RPBE run on La12PtBi6Se5 (space group C2/m), (132) surface finished: adsorption energy of N by RPBE = -0.86 eV
RPBE run on trigonal TaRu8Rh19 (space group P3m1), (0001) face finished: adsorption energy of N by RPBE = -0.13 eV, adsorption energy of O by RPBE = 0.53 eV, adsorption energy of N less that of O by RPBE = -0.65 eV
RPBE run on D03 Fe3Co (space group Fm-3m), (110) surface, slab: large finished: adsorption energy of N by RPBE = -0.72 eV
RPBE run on tetragonal Co3B (space group I4/mcm), (001) face, slab: large finished: adsorption energy of N by RPBE = -0.66 eV, adsorption energy of O by RPBE = -0.44 eV, adsorption energy of N less that of O by RPBE = -0.22 eV
RPBE run on A15 Mo3Sn (space group Pm-3n), (110) surface, slab: large finished: adsorption energy of N by RPBE = -1.12 eV, adsorption energy of O by RPBE = -1.00 eV, adsorption energy of N less that of O by RPBE = -0.12 eV
RPBE run on tetragonal La5CTe4 (space group I4/m), (001) face finished: adsorption energy of N by RPBE = -1.87 eV
RPBE run on LuZrCo2Si2 (space group P21/m), (101) surface finished: adsorption energy of N by RPBE = -1.00 eV
RPBE run on cubic Zr3Ru4Bi (space group Im-3m), (110) face finished: adsorption energy of N by RPBE = -0.96 eV